Simulation summary

| Compound | Symmetry | Case | Method | Remark | Result |
|---|---|---|---|---|---|
| CsNaHgTe2 | I-4m2 | (100) face, t_film = 7.1 Å | r2SCAN | - | ionization potential 4.02 eV |
| NbVFe2 | P4/mmm | W_V, 1-in-8 replacement | SevenNet-l3i5 (machine-learned potential) | doubtful: it relaxed to a cell whose proportions differ from the given one's by over 8% | substitution energy 0.78 eV |
| Lu4PdAuCu2 | Pm | - | r2SCAN | - | bulk modulus 91 GPa |
| SrCaZnP2 | Cmc21 | (100) face, t_film = 8.2 Å | HSE03 | - | calculated band gap 1.21 eV |
| Y6CoCu5 | C2/m | Ni_Cu (site 2 of 3), 1-in-10 replacement | r2SCAN | - | density of states within about 0.4 eV of the Fermi level 0.671 states/eV per atom |
| YbHg2 | P6/mmm | La_Yb, 1-in-12 replacement | PET-OMat-S (machine-learned potential) | - | substitution energy -0.24 eV |
| MnS6F2 | C2/m | - | PBEsol+SOC | not the ground state | net moment 0.56 μB per atom |
| YCu2Sb2S2O4 | I4/mmm | Br substituting for S, 1 in 8 | r²SCAN+D3(BJ) | - | lattice constant a 3.762 Å; lattice constant c 23.50 Å; mean distance from the doped site to its 4 nearest neighbours 2.732 Å; change in volume per atom 1.644 % |
| WMoSSe2Te | P3m1 | neutral Se-on-Te antisite (site 1 of 2), 48-atom cell, from the pure elements | r²SCAN+rVV10 | - | defect formation energy -1.04 eV |
| V8AlGe2 | C2/m | (110) face, t_film = 7.9 Å | PBEsol | - | surface energy 2.80 J/m² |
| Hf2N2Se | Immm | P_Se, 1-in-5 replacement | HSE06 | - | calculated widest gap near the Fermi level 1.481 eV; calculated gap between filled and empty levels 1.204 eV; net spin moment of the cell 1 μB; largest spin moment on one atom 0.555 μB |
| KAuCdS2 | P2/c | (010) face, t_film = 10.7 Å | r²SCAN+rVV10 | - | ionization potential 5.16 eV |
| Cs2GeSeTe | P21/m | (010) face, t_film = 4.4 Å | PBEsol | - | surface energy 0.15 J/m² |
| VAu | P21/m | (010) face, t_film = 5.5 Å | r2SCAN | - | mean distance to the nearest neighbour 2.437 Å; distance between the film's outermost nuclei 3.663 Å; shortest distance between two atoms 2.133 Å |
| Ti2MnSe6 | C2/m | - | HSE06 | - | calculated band gap 0.00 eV |
| Y2Pd4ZnSi3 | P-4m2 | - | LDA | - | density of states within about 0.4 eV of the Fermi level 0.562 states/eV per atom |